[r²SCAN] Hf5Ti2C7 in C2/m, #12, Si_C (site 2 of 4), 1 out of 21: ΔE_sub = 3.56 eV
[HSE] Sr2GeO4 in P21/c, #14: calculated largest spacing between adjacent energy levels near the Fermi level = 5.500 eV, calculated energy of the lowest unoccupied state relative to the highest occupied state = 5.500 eV
[r2SCAN+D3(BJ)-ATM] ZrSnO4 in I-4m2, #119: V/N = 14.0 Å^3/atom
[r²SCAN] Ni2HfGe2 (100) surface in I4/mmm, #139, d_slab = 5.7 Å (remark: doubtful): electronic DOS in a window of about ±0.2 eV centered on the Fermi energy = 0.663 states/eV per atom